Simulation summary

Compound, Space group, System, Functional, Remark, Result
reaction SiH3Cl* → SiH3* + Cl* on Si-terminated MnP-type RhSi(011) (axes b < a < c) precovered with 4.4 CH2CHCH2 per nm², -, lateral cell area: 1.58 nm², r²SCAN+rVV10//rev-vdW-DF2, "the same calculation in rev-vdW-DF2 missed its lab check on clean surfaces' barriers; an adsorbed state may be short-lived; the layer rearranges into a higher form than its reference, and a lower one may exist; the path may rise further; only an estimate, as no saddle converged", "ETS − EIS, with the adsorbed reactant as initial state 1.30 eV"
a-InGaZnO (In:Ga:Zn = 10:1:1), -, "In atom (bonded to 6 O; to 5 O without the defect; 2.55 Å from the defect) at interstitial H (charge -1; as a hydroxyl; nearest metals In at 2.5 Å, In at 2.7 Å, In at 2.8 Å, Ga at 2.8 Å and Ga at 2.9 Å)", DFT (r2SCAN), "not checked against measurements; a learned potential made the glass; it may ionize in a larger cell; metals trap two of the electrons, and in HSE06 such forms are almost never as stable as charge +1; without the cell's charged background, about 0.2 eV higher per unit of positive charge; with the core hole its sign may differ", "initial-state contribution to the In 1s binding energy shift from the average over In atoms in the defect-free film -0.12 eV; ΔEB(In 1s, initial state) with respect to the same site in the defect-free cell -0.34 eV"
clean Cu(111), -, "surface Cu atom (bonded to 9 Cu, and to Si of the adsorbate; 0.1 Å above the adsorbate-free surface's top heavy atom; one of 3 alike) beside the adsorbed product of the step SiHMe3 → SiMe3* + H*, coverage = 1.14/nm2", r²SCAN+rVV10, the product may have lower forms, shortest Cu–Cu bond length 2.47 Å; d_max(Cu–Cu) 2.55 Å; Cu(surface)-Si(adsorbate) bond distance 2.57 Å
one Zr adatom on free-standing monolayer 1H-MoS2 with a 21.8° pentagon-heptagon tilt boundary containing Mo-Mo bonds, -, -, RPBE on r²SCAN+rVV10 geometries, not checked against measurements; assumes that the spin changes freely; leaving the opening costs more, "permeation barrier across the sheet, referenced to the landing site 2.19 eV"
amorphous gallium zinc oxide with an atomic Ga:Zn ratio of 2:1, -, "Zn atom (neighbours O at 1.90, 1.94 and 1.99 Å; H at 1.73 Å; nearest metal Ga at 2.63 Å; 1.73 Å from the defect) at an O vacancy with one H 2.8 Å away (charge -1; as H on metal; the missing O was bonded to 2 Ga and 1 Zn; the metals nearest to the vacant site are Ga at 1.5 Å, Ga at 1.5 Å, Zn at 2.6 Å, Ga at 3.5 Å and Zn at 3.5 Å)", LAK on r²SCAN geometries, such values missed their lab check; a learned potential made the glass; metals trap two of the electrons, ⁶⁷Zn quadrupole coupling constant (C_Q) -19.7 MHz; EFG asymmetry parameter η 0.72
tetragonal HfSiO4 (hafnium silicate), I41/amd, "P dopant on a Si site adjacent to an O monovacancy, charge 0, spin 1/2, about Cs symmetry, nucleus: P with 3 O at 1.61 to 1.64 Å, part of the defect, 3.06 Å from the atom with the most spin", hybrid DFT (HSE06), this charge is never the stable one; the isotropic part lacks core polarization, ³¹P isotropic hyperfine interaction a_iso 1141 MHz; ³¹P anisotropic hyperfine coupling constant b (A∥ = a + 2b) 34.7 MHz
amorphous In-Ga-Zn oxide (In:Ga:Zn = 5:1:3), -, "random atom, defect-free", LAK ΔSCF on r²SCAN geometries, not checked against measurements; a learned potential made the glass, "highest of 48 site-resolved oxygen 1s binding-energy shifts, with the oxygen mean in the defect-free film taken as zero 0.80 eV; 1σ spread of the O 1s core-level binding-energy shift over 48 sites 0.36 eV; O 1s core-level binding energy shift relative to the O average in the defect-free film, averaged over the 6 sites bonded to 2 In and 1 Ga 0.16 eV; O 1s core-level binding energy shift relative to the O average in the defect-free film, averaged over the 5 sites bonded to 2 In and 1 Zn -0.50 eV; O 1s core-level binding energy shift relative to the O average in the defect-free film, averaged over the 10 sites bonded to 2 In and 2 Zn 0.02 eV"
hexagonal lanthana, P-3m1, "Si dopant on a La site adjacent to an O monovacancy, Q = +3 e, one O site with CN = 6, d(O–La) = 2.73 Å, the other with CN = 4, d(O–La) = 2.37–2.45 Å", DFT (r2SCAN), -, Bader charge on a single O atom at 1.5 Å from the defect centre -1.39 e; Bader charge on a single La atom at 2.0 Å from the defect centre 2.11 e; Bader charge on a single La atom at 2.3 Å from the defect centre 2.11 e; Bader charge on a single O atom at 2.4 Å from the defect centre -1.56 e; Bader charge on a single La atom at 2.9 Å from the defect centre 2.07 e; Bader charge on a single O atom at 3.2 Å from the defect centre -1.57 e
CH2N* dissociation to CH2* + N* on the (110) face of Al-terminated D0₂₃ (ZrAl3-type) ZrAl3, -, -, harmonic transition-state theory on r²SCAN+rVV10//rev-vdW-DF2, the same calculation in rev-vdW-DF2 missed its lab check on barriers, "base-10 logarithm of the forward reaction rate constant in s⁻¹ at 200 °C -1.2; base-10 logarithm of the forward reaction rate constant in s⁻¹ at 300 °C 1.3; base-10 logarithm of the forward reaction rate constant in s⁻¹ at 400 °C 3.1; lg(k_rev/s⁻¹) at 300 °C, site-normalised, unit coverages -5.9"
single interstitial Au atom in a-HfSiO4, -, "total charge +1, sample mean over the set of cells", DD-PBE0 on r²SCAN geometries, not checked against measurements; a learned potential made the glass; a lower path may be missing, ΔE‡ for 10 Å migration from the lowest-energy site 1.31 eV
short-circuited Cu(001)/PbZr0.5Ti0.5O3(001)/Cu(001) capacitor with a tetragonal P4mm film, -, "16 cation planes thick, ending in (Zr,Ti)O2 below and PbO above, ordered alloy, fcc Cu strained to fit the film, single domain", r²SCAN+rVV10, not checked against measurements; an interface reacted, "Δ[(φn,top + φn,bottom)/2] between polarization states (up − down) 0.54 eV; Eup − E_down per unit area -0.87 J/m2; top-electrode bias that makes the up and down polarization states degenerate, to first order 0.54 V"
cubic MgO (magnesium oxide), Fm-3m, "Rh dopant on a Mg site, charge 0, spin 1/2, about D4h symmetry, nucleus: Mg with 6 O at 2.09 to 2.13 Å, 2.98 Å from the atom with the most spin, mean of 8 alike", PBEsol on HSE06 geometries, the isotropic part lacks core polarization, isotropic hyperfine constant a(²⁵Mg) 0.45 MHz; anisotropic ²⁵Mg hyperfine coupling constant b (A∥ = a + 2b) -0.14 MHz
third transition state in the aqueous cleavage of the Si-O bond of Si(OH)3-OAs(OH)2 (a cluster model of arsenic-doped oxide) by HF2⁻ with NH4⁺, -, "3 further explicit waters, etchant at 1 mol/L, its parts already together, associative path; at this point: Si-O breaks", ωB97M-V/SMD//B3LYP-D4, -, Wiberg bond order between the central Si and the leaving O 0.23; IAO-derived charge of the silicon center 1.94 e; IAO partial charge of the leaving oxygen atom -0.79 e
reaction Cu(hfac)2* → Cu(hfac)* + hfac* on Al/Cu-terminated η2-CuAl(001) (axes b < c < a), -, hfac: hexafluoroacetylacetonate, r²SCAN+rVV10//rev-vdW-DF2, this method puts whole depositions too far uphill, ΔrE for separately adsorbed species -1.35 eV
"first transition state in the aqueous cleavage of the Si-Si bond of SiF-Si at a corner of a ten-atom cage cut from silicon and capped with H, as on a (111) face (a cluster model of silicon) by OH⁻ with N(CH3)4⁺", -, "3 further explicit waters, etchant at 1 mol/L, its parts already together, associative path; at this point: Si-O forms", ωB97M-V/SMD//B3LYP-D4, -, WBI of the Si–Si bond to the leaving group 0.93; IAO-derived charge of the silicon center 0.61 e; IAO partial charge of the leaving silicon atom 0.17 e; WBI of the forming Si–O bond 0.06
Nb-doped cubic SrTiO3 (Pm-3m) with 12.5% of the Ti sites substituted (2.1×10²¹ cm⁻³), -, "neutral dopants in a periodic supercell, undoped r2SCAN lattice parameters, without SOC", LAK on r²SCAN geometries, not checked against measurements; forms that distort the whole host were lower, number of free electrons per dopant atom 1
CH3CH2I* dissociation to CH2CH2I* and H* on the Rh(111) surface at a Cp precoverage of 1.9 nm⁻², -, lateral cell area: 1.57 nm², harmonic transition-state theory on optB88-vdW//rev-vdW-DF2, "the same calculation in rev-vdW-DF2 missed its lab check on clean surfaces' barriers; an adsorbed state may be short-lived; only an estimate, as no saddle converged; further bonds break past the saddle", "lg(k_rev/s⁻¹) at 300 °C, site-normalised, unit coverages 7.1"
cubic ordered Ga0.75Al0.25P, P-43m, "interstitial Mn atom, alloy with an ordered atomic arrangement", DFT (r2SCAN), -, Mn–P nearest-neighbour bond length for charge +2 2.40 Å; Mn–P nearest-neighbour bond length for charge 0 2.38 Å
"tetragonal (P42/nmc) ZrO2:V,N with V at a cation-site fraction of 6.25% and N at an anion-site fraction of 3.12%", -, "zero stress, one Zr30V2O62N2 special quasirandom structure (SQS)", hybrid DFT (HSE06), not checked against measurements, shortest pseudocubic lattice parameter 5.068 Å; intermediate-length cell edge in the pseudocubic setting 5.071 Å; longest edge of the pseudocubic cell 5.221 Å
hydroxylated α-Al2O3(0001) (15.3 bridging OH nm⁻²), -, "reaction O-H* + (O)2Ta(NMe2)3* → (O)3Ta(NMe2)2* + HNMe2 (later ligand exchange; following O-H* + Ta(NMe2)5 → O-Ta(NMe2)4* + HNMe2 and then O-H* + O-Ta(NMe2)4* → (O)2Ta(NMe2)3* + HNMe2; the grafted Ta is bonded to two O and one OH of the surface), lateral cell size 1.37 nm²", RPBE//r²SCAN+rVV10, "r2SCAN+rVV10 missed its lab check on barriers; the path ends above the lowest product, and the step's own rise may be far lower", overall ΔE‡ including the desorption step (greatest rise from any state to any that follows it) 0.56 eV
gas-phase protolysis Rh(MeCp)(chd) + HI → Rh(chd)I + MeCpH, -, "MeCpH: 1-methylcyclopentadiene, chd: 1,3-cyclohexadiene", r²SCAN-D4//ωB97X-D3(BJ), the same calculation in ωB97M-V missed its lab check on transition metals' reaction enthalpies, heat of reaction ΔH at 298 K 55.6 kJ mol⁻¹
RuCl4 adsorbed on Ru(0001) precovered with 13.8 Al per nm², -, 1.02 nm² cell, rev-vdW-DF2, -, minimum bond length from adsorbed-species ruthenium to surface aluminum 2.39 Å; minimum bond length from adsorbed-species chlorine to surface aluminum 2.40 Å; longest Ru-Cl bond length in the adsorbate 2.43 Å
6-atom Re cluster on the Mo(110) surface, -, "most stable configuration found, no reaction with the surface", RPBE, the same calculation in r2SCAN+rVV10 missed its lab check, "average adatom–adatom binding energy per atom of the cluster, isolated-adatom reference (positive = attractive) 0.32 eV; binding energy of one atom to the rest of the adsorbed cluster, relative to an isolated adatom (positive if bound) 0.56 eV; energy per atom above the bulk-metal reference 0.85 eV; Eb/n relative to isolated gas-phase atoms (positive = bound) 6.19 eV; energy required to break up into separate 4- and 2-atom clusters on the surface 0.88 eV; energy required to break up into separate 3- and 3-atom clusters on the surface 1.04 eV"
ordered Hf0.5Zr0.5O2, Pc, "Mg dopant on a Hf site adjacent to an Y dopant on a Hf site, ordered alloy, ground-state structure in each charge state", DD-r²SCAN, not checked against measurements, "lowest diagonal component of the elastic dipole tensor in its principal axes, for charge state -1 and a Fermi level at the valence band edge (positive if it swells the crystal) -0.6 eV; P2 (principal elastic dipole components ordered P1 ≤ P2 ≤ P3, positive = expansive), q = -1, EF = E_VBM 15.0 eV; largest principal elastic dipole component, q = -1, Fermi level referenced to and set at the VBM (positive sign for lattice dilation) 17.5 eV"
Mn substituting for Al at the Σ3 (112)[1-10] symmetric tilt grain boundary in CsCl-type IrAl, -, one solute atom per 0.88 nm², DFT (r2SCAN), not checked against measurements, "Rice-Wang strengthening energy per solute atom (positive = strengthening, negative = embrittling), solute in its most stable site on either fracture surface 0.42 eV; ΔW_sep (solute at its lowest-energy fracture-surface site) 0.08 J/m2; solute segregation energy to the free surface of IrAl, substitutional bulk reference, most favourable site on either fracture surface (negative favours segregation) 0.36 eV"
"ZrO2(001) (monoclinic, hydroxylated, 7.5 bridging OH/nm²)", -, "band of the O-H stretch of hydrogen-bonded OH bonded to two Zr (4 modes per cell), A_cell = 1.1 nm²", rev-vdW-DF2, not checked against measurements, infrared intensity per cell for polarization perpendicular to the surface 13 km/mol
the reaction H2* → 2 H* on Al/Sc-terminated Al3Sc(111) precovered with 6.0 I per nm², -, 1.16 nm² cell, harmonic transition-state theory on rev-vdW-DF2, this method missed its lab check on clean surfaces' barriers, "base-10 logarithm of the forward reaction rate constant in s⁻¹ at 200 °C 5.8; base-10 logarithm of the forward reaction rate constant in s⁻¹ at 300 °C 6.4; base-10 logarithm of the forward reaction rate constant in s⁻¹ at 400 °C 6.9; lg(k_rev/s⁻¹) at 300 °C, site-normalised, unit coverages 5.0; log10(reaction probability per collision from the gas) at 300 °C, site blocking by the layer ignored -5.1"
clean Ta(110), -, "surface Ta atom (bonded to 10 Ta, and to Cl of the adsorbate; 0.1 Å above the adsorbate-free surface's top heavy atom; one of 9 alike) beside the adsorbed product of the step TaCl5 → TaCl4* + Cl*, coverage = 0.81/nm2", r²SCAN ΔSCF on r²SCAN+rVV10 geometries, "its lab check passed, but had no case like this; the product may have lower forms", "binding energy of the Ta 4f7/2 photoemission line (zero at the Fermi level, calibrated using one measured line) 22.15 eV; ΔEB(Ta 4f7/2) relative to the substrate line 0.58 eV; Ta 4f7/2 initial-state shift vs. the substrate line 0.71 eV; final-state (screening) contribution to the Ta 4f7/2 binding energy shift from the substrate line -0.13 eV"
"In(OH)2(H2O)–PH2 + H2O (aqueous In–P cleavage, InP cluster model)", -, "extra explicit H2O: 3, medium: pure water, reaction: hydrolysis", ωB97M-V/SMD//B3LYP-D4, "this method missed its lab check; the change with temperature is unreliable; the metal has fewer neighbors than in many solids, so may react far more easily than its film; the metal may hold too few waters; ωB97M-V's barriers on metals are below measured ones", decadic logarithm of the Eyring–Polanyi rate per bond in s⁻¹ at 80 °C in neat water -1.7; decadic logarithm of the Eyring–Polanyi rate per bond in s⁻¹ at 160 °C in neat water -0.8
clean Ir(111), -, "band of the antisymmetric C-H stretch of CH3 bonded to Pt (6 modes per cell) at the reacting site after the step Pt(MeCp)Me3 → C9H15Pt* + H* (Pt(MeCp)Me3 dissociates at a C-H bond of the ring's methyl), A_cell = 1.0 nm²", DFT (PBEsol), such values missed their lab check in r2SCAN+rVV10; the product may have lower forms, harmonic freq. (intensity-weighted avg.) 3051 cm-1
restructured model of amorphous Si3N4 containing NH2 and NH, -, "one impact of a neutral 25 eV Ne atom, target at 0 K, bombarded at normal incidence, line of incidence 1.12 Å from N (4.2 Å below the surface) and 0.41 Å from Si (5.2 Å below), depth zero at the highest host atom, negative on the vacuum side", r²SCAN molecular dynamics, "one trajectory, not a mean; a learned potential made the glass", rise in potential energy 26.4 fs into the simulation 4.60 eV; rise in potential energy 31.5 fs into the simulation 7.89 eV; rise in potential energy 36.5 fs into the simulation 9.99 eV; rise in potential energy 46.9 fs into the simulation 12.19 eV; rise in potential energy 73.9 fs into the simulation 12.51 eV; rise in potential energy 115.9 fs into the simulation 8.83 eV
F at the coincidence heterointerface formed by Ta-terminated trigonal Ta2N(0001) and Cu(111), -, "one impurity atom per 0.72 nm², near-coincidence match of 13:9 surface cells, in-plane rotation 13.9°, misfit accommodated by straining Ta2N -1.2% and -1.2%", DFT (PBEsol), "the same calculation in r2SCAN missed its lab check; an idealized interface, with no sites tried inside the Ta2N; the conductor would break within itself first", "Rice-Wang strengthening energy per solute atom (positive = strengthening, negative = embrittling), solute remaining on the Cu surface -1.35 eV"